{"compound": "cubic Sr2Si", "system": "(111) surface", "method": "r2SCAN", "surface energy γ [J m-2]": 0.5}
{"compound": "SrCa(O2)2", "space_group": "P4/mmm", "system": "(001) surface", "method": "r2SCAN", "surface energy γ [J m-2]": 0.3}
{"compound": "Mo2CoB2", "space_group": "Immm", "system": "(112) surface, spin-restricted", "method": "r2SCAN", "surface energy γ [J m-2]": 3.2}
{"compound": "CuFeO3", "space_group": "R-3", "system": "(11-23) surface", "method": "r2SCAN", "surface energy γ [J m-2]": 1.1}
{"compound": "Na13Pb2", "space_group": "P-1", "system": "(110) surface", "method": "r2SCAN", "surface energy γ [J m-2]": 0.3}
{"compound": "RbZn4As3", "space_group": "P4/mmm", "system": "(103) surface", "method": "r2SCAN", "surface energy γ [J m-2]": 0.3}
{"compound": "Ba3Cr2MoO9", "space_group": "P63/mmc", "system": "(11-22) surface", "method": "r2SCAN", "surface energy γ [J m-2]": 1.3}
{"compound": "LiAuS", "space_group": "Fddd", "system": "(110) surface", "method": "r2SCAN", "surface energy γ [J m-2]": 0.5}
{"compound": "C4S2F12", "space_group": "P2_1/c", "system": "(10-3) surface", "method": "r²SCAN+D4", "surface energy γ [J m-2]": 0.1}
{"compound": "KCu4S3", "space_group": "P4/mmm", "system": "(103) surface", "method": "r2SCAN", "remark": "perhaps lowered by a distortion", "surface energy γ [J m-2]": 0.3}
{"compound": "LaRh2B2C", "space_group": "I4/mmm", "system": "(110) surface", "method": "r2SCAN", "surface energy γ [J m-2]": 1.6}
{"compound": "KAg9Zn2", "space_group": "I4_1/amd", "system": "(310) surface", "method": "r2SCAN", "surface energy γ [J m-2]": 0.8}
{"compound": "Ca2MnF6", "space_group": "P-3m1", "system": "(10-10) surface", "method": "r2SCAN", "surface energy γ [J m-2]": 0.6}
{"compound": "Bi2CoFeO6", "space_group": "P4mm", "system": "(101) surface", "method": "r2SCAN", "remark": "may be polar", "surface energy γ [J m-2]": 1.0}
{"compound": "ScAl3N4", "space_group": "Amm2", "system": "(010) surface", "method": "r2SCAN", "surface energy γ [J m-2]": 2.1}
{"compound": "Ga4SbAs3", "space_group": "P-43m", "system": "(100) surface", "method": "r2SCAN", "surface energy γ [J m-2]": 0.8}
{"compound": "Li2SO4·H2O", "space_group": "P21", "system": "(001) surface", "method": "r²SCAN+rVV10", "surface energy γ [J m-2]": 0.4}
{"compound": "LiCa3RuO6", "space_group": "R-3c", "system": "(11-20) surface", "method": "r2SCAN", "surface energy γ [J m-2]": 1.1}
{"compound": "Sc3CoC4", "space_group": "Immm", "system": "(001) surface", "method": "r2SCAN", "surface energy γ [J m-2]": 2.0}
{"compound": "HfMoP", "space_group": "P-62m", "system": "(11-20) surface", "method": "r2SCAN", "surface energy γ [J m-2]": 2.6}
{"compound": "Ti6GeN", "space_group": "R-3m", "system": "(10-14) surface", "method": "r2SCAN", "surface energy γ [J m-2]": 2.3}
{"compound": "TbMg2 Laves phase", "system": "(10-12) surface", "method": "r2SCAN", "surface energy γ [J m-2]": 1.1}
{"compound": "HfTiZnN", "space_group": "Cmcm", "system": "(010) surface", "method": "r2SCAN", "surface energy γ [J m-2]": 1.6}
{"compound": "Na2LiP3O9·4H2O", "space_group": "P-1", "system": "(011) surface", "method": "r²SCAN+rVV10", "surface energy γ [J m-2]": 0.4}